r2SCAN run on Ga3Cu on top of amorphous ZrO2 (remark: a learned potential made the glass) finished: metal work function after separation from the dielectric = 4.25 eV, unrelaxed W_sep = 0.683 J/m2
r2SCAN run on AlHf on top of amorphous Al2O3 (remark: a learned potential made the glass) finished: metal work function after separation from the dielectric = 3.76 eV, unrelaxed W_sep = 2.39 J/m2
r2SCAN run on CaRu on top of amorphous ZrO2 (remark: a learned potential made the glass) finished: metal work function after separation from the dielectric = 2.85 eV, unrelaxed W_sep = 2.95 J/m2
r2SCAN run on Al3Pt on top of amorphous ZrO2 (remark: a learned potential made the glass) finished: metal work function after separation from the dielectric = 4.19 eV, unrelaxed W_sep = 2.14 J/m2
r2SCAN run on LaMg on top of amorphous HfSiO4 (remark: a learned potential made the glass) finished: metal work function after separation from the dielectric = 2.74 eV
r2SCAN run on TlW on top of amorphous HfO2 (remark: a learned potential made the glass) finished: metal work function after separation from the dielectric = 3.78 eV, unrelaxed W_sep = 0.649 J/m2
r2SCAN run on Re3Zr on top of amorphous ZrO2 (remark: a learned potential made the glass) finished: metal work function after separation from the dielectric = 3.57 eV, unrelaxed W_sep = 3.44 J/m2
r2SCAN run on MoSi on top of amorphous HfO2 (remark: a learned potential made the glass) finished: metal work function after separation from the dielectric = 4.42 eV, unrelaxed W_sep = 1.60 J/m2
r2SCAN run on Ta on amorphous Al2O3 (remark: a learned potential made the glass) finished: metal work function after separation from the dielectric = 3.93 eV, unrelaxed W_sep = 3.14 J/m2
r2SCAN run on Mg3Ti on top of amorphous Al2O3 (remark: a learned potential made the glass) finished: metal work function after separation from the dielectric = 3.41 eV
r2SCAN run on AuCu on top of amorphous Al2O3 (remark: a learned potential made the glass) finished: metal work function after separation from the dielectric = 4.61 eV, unrelaxed W_sep = 0.788 J/m2
r2SCAN run on BeNb on top of amorphous ZrO2 (remark: a learned potential made the glass) finished: metal work function after separation from the dielectric = 3.91 eV, unrelaxed W_sep = 3.31 J/m2
r2SCAN run on Nb3Pt on top of amorphous HfO2 (remark: a learned potential made the glass) finished: metal work function after separation from the dielectric = 3.90 eV, unrelaxed W_sep = 2.95 J/m2
r2SCAN run on Cd3Pt on top of amorphous HfSiO4 (remark: a learned potential made the glass) finished: metal work function after separation from the dielectric = 3.87 eV, unrelaxed W_sep = 0.518 J/m2
r2SCAN run on Ir3Sc on top of amorphous Al2O3 (remark: a learned potential made the glass) finished: metal work function after separation from the dielectric = 3.15 eV, unrelaxed W_sep = 2.76 J/m2
r2SCAN run on MoRe on top of amorphous Al2O3 (remark: a learned potential made the glass) finished: metal work function after separation from the dielectric = 3.94 eV, unrelaxed W_sep = 2.48 J/m2
r2SCAN run on Pd3Cu on top of amorphous ZrO2 (remark: a learned potential made the glass) finished: metal work function after separation from the dielectric = 4.79 eV, unrelaxed W_sep = 1.33 J/m2
r2SCAN run on AlRe on top of amorphous HfO2 (remark: a learned potential made the glass) finished: metal work function after separation from the dielectric = 4.21 eV, unrelaxed W_sep = 2.27 J/m2
r2SCAN run on Ti on top of amorphous HfO2 (remark: a learned potential made the glass) finished: metal work function after separation from the dielectric = 3.60 eV, unrelaxed W_sep = 4.19 J/m2
r2SCAN run on HfZr on amorphous ZrO2 (remark: a learned potential made the glass) finished: metal work function after separation from the dielectric = 3.49 eV, unrelaxed W_sep = 4.25 J/m2
r2SCAN run on V3Bi on top of amorphous HfO2 (remark: a learned potential made the glass) finished: metal work function after separation from the dielectric = 3.92 eV, unrelaxed W_sep = 0.981 J/m2
r2SCAN run on Pt3Os on amorphous HfSiO4 (remark: a learned potential made the glass) finished: metal work function after separation from the dielectric = 5.19 eV, unrelaxed W_sep = 0.807 J/m2
r2SCAN run on MnPt on top of amorphous HfO2 (remark: a learned potential made the glass) finished: metal work function after separation from the dielectric = 4.66 eV, unrelaxed W_sep = 2.13 J/m2
r2SCAN run on Mo3Ti on top of amorphous HfO2 (remark: a learned potential made the glass) finished: metal work function after separation from the dielectric = 3.88 eV, unrelaxed W_sep = 3.01 J/m2